Simulation summary

compound  symmetry  case  functional  remark  result
hafnium nitride HfN  No. 194  (10-10) surface plane, 8.1 Å film  WC  -  D(E) averaged from about 0.2 eV below to about 0.2 eV above EF 0.341 states/eV per atom
ordered SnSi1.5Ge0.5C2  No. 160  -  DFT-LDA  -  D(E) averaged from about 0.2 eV below to about 0.2 eV above EF 0.113 states/eV per atom
nickel germanide Ni2Ge  No. 194  (10-10) surface plane, 3.4 Å film  GGA-PBEsol  doubtful  D(E) averaged from about 0.2 eV below to about 0.2 eV above EF 0.605 states/eV per atom
LuAl3  P63/mmc  (0001) surface, 9.2 Å film  r2SCAN+D4  -  D(E) averaged from about 0.2 eV below to about 0.2 eV above EF 0.572 states/eV per atom
rock-salt YSb (0 0 1)  -  15.3 Å film  GGA-PBEsol  -  D(E) averaged from about 0.2 eV below to about 0.2 eV above EF 0.129 states/eV per atom
titanium molybdenum carbide TiMoC2  No. 166  -  r2SCAN meta-GGA  -  D(E) averaged from about 0.2 eV below to about 0.2 eV above EF 0.318 states/eV per atom; mean magnitude of the group velocity on the Fermi surface 5.415 10⁵ m/s
tantalum tungsten selenide TaWSe4  No. 8  -  GGA-PBE  -  D(E) averaged from about 0.2 eV below to about 0.2 eV above EF 0.490 states/eV per atom
lanthanum iron silicide LaFe2Si2  No. 139  (1 0 0) surface plane, 8.1 Å film  GGA-PBE  doubtful  D(E) averaged from about 0.2 eV below to about 0.2 eV above EF 1.425 states/eV per atom
intermetallic FeCo2  -  thin (001)-oriented layer, about 8 Å thick ({0001} on the underlying hexagonal axes)  r2SCAN meta-GGA  -  D(E) averaged from about 0.2 eV below to about 0.2 eV above EF 0.824 states/eV per atom; DOS spin polarization near EF -68.60 %; maximum atom-resolved spin moment 2.993 μ_B
nickel gallium antimonide Ni2GaSb  No. 31  (1 0 0) surface plane, 7.3 Å film  GGA-PBEsol  -  D(E) averaged from about 0.2 eV below to about 0.2 eV above EF 0.727 states/eV per atom
yttrium cobalt carbide YCoC2  No. 38  (0 1 0) surface plane, 4.5 Å film  GGA-PBE  doubtful  D(E) averaged from about 0.2 eV below to about 0.2 eV above EF 0.306 states/eV per atom
intermetallic CoPd (1 0 0)  No. 59  6.6 Å film  r2SCAN meta-GGA  -  D(E) averaged from about 0.2 eV below to about 0.2 eV above EF 0.791 states/eV per atom; DOS spin polarization near EF -69.14 %; maximum atom-resolved spin moment 2.226 μ_B
γ-MoC  P-6m2  (11-20) surface, 7.3 Å film  GGA-PBEsol  -  D(E) averaged from about 0.2 eV below to about 0.2 eV above EF 0.472 states/eV per atom
yttrium indium nitride YInN2  No. 123  (1 1 0) surface plane, 9.6 Å film  GGA-PBE  doubtful  D(E) averaged from about 0.2 eV below to about 0.2 eV above EF 0.060 states/eV per atom
intermetallic Nb3Mo4  No. 12  -  GGA-PBE  -  D(E) averaged from about 0.2 eV below to about 0.2 eV above EF 0.540 states/eV per atom
Ti2GaAs3  P-6m2  (11-20) surface, 3.6 Å film  GGA-PBE  -  D(E) averaged from about 0.2 eV below to about 0.2 eV above EF 1.033 states/eV per atom
ordered W0.2Mo0.8 (0 1 0)  No. 69  6.6 Å film  DFT-LDA  -  D(E) averaged from about 0.2 eV below to about 0.2 eV above EF 0.898 states/eV per atom
CSi3  No. 160  -  DFT-LDA  -  D(E) averaged from about 0.2 eV below to about 0.2 eV above EF 0.222 states/eV per atom; mean magnitude of the group velocity on the Fermi surface 8.000 10⁵ m/s
cubic NbC (0 0 1)  -  4.5 Å film  GGA-PBEsol  -  D(E) averaged from about 0.2 eV below to about 0.2 eV above EF 0.360 states/eV per atom
TiNbO4  I-4m2  -  GGA-PBEsol  -  D(E) averaged from about 0.2 eV below to about 0.2 eV above EF 0.586 states/eV per atom; DOS spin polarization near EF 53.89 %; maximum atom-resolved spin moment 0.384 μ_B
iron boride FeB  -  thin (001)-oriented layer, about 8 Å thick, with Mn for the outermost Fe  GGA-PBEsol  -  D(E) averaged from about 0.2 eV below to about 0.2 eV above EF 0.655 states/eV per atom; DOS spin polarization near EF -45.88 %; maximum atom-resolved spin moment 2.616 μ_B
strontium palladium platinum arsenide SrPdPtAs2  No. 129  -  GGA-PBE  -  D(E) averaged from about 0.2 eV below to about 0.2 eV above EF 0.558 states/eV per atom
rock-salt TaC  Fm-3m  -  revPBE  -  D(E) averaged from about 0.2 eV below to about 0.2 eV above EF 0.321 states/eV per atom; mean magnitude of the group velocity on the Fermi surface 9.461 10⁵ m/s
intermetallic Au2CuSn3 (10-10)  No. 164  7.4 Å film  r2SCAN meta-GGA  -  D(E) averaged from about 0.2 eV below to about 0.2 eV above EF 0.533 states/eV per atom
rammelsbergite (NiAs2)  -  (1 0 0) surface plane, 11.7 Å film  GGA-PBE  -  D(E) averaged from about 0.2 eV below to about 0.2 eV above EF 0.351 states/eV per atom
vanadium cobalt silicide VCoSi  No. 62  (1 0 0) surface plane, 8.9 Å film  GGA-PBEsol  -  D(E) averaged from about 0.2 eV below to about 0.2 eV above EF 0.810 states/eV per atom
RuNiAl3  I4mm  -  GGA-PBE  -  D(E) averaged from about 0.2 eV below to about 0.2 eV above EF 0.310 states/eV per atom
ordered Ta0.5Nb0.5 (0 1 0)  No. 67  9.4 Å film  GGA-PBE  -  D(E) averaged from about 0.2 eV below to about 0.2 eV above EF 1.441 states/eV per atom
W2MoGeSi5 (0 1 0)  No. 8  9.2 Å film  GGA-PBE  -  D(E) averaged from about 0.2 eV below to about 0.2 eV above EF 0.564 states/eV per atom
Cr  Im-3m  (111) surface, 11.4 Å film  GGA-PBEsol  -  D(E) averaged from about 0.2 eV below to about 0.2 eV above EF 1.005 states/eV per atom
MnRh  Pm-3m  (110) surface, 16.9 Å film  PW91  -  D(E) averaged from about 0.2 eV below to about 0.2 eV above EF 0.887 states/eV per atom; DOS spin polarization near EF 60.26 %; maximum atom-resolved spin moment 3.950 μ_B
ordered FeS0.5Se0.5  No. 99  freestanding sheet, 3 layers  DFT-LDA  doubtful  D(E) averaged from about 0.2 eV below to about 0.2 eV above EF 0.622 states/eV per atom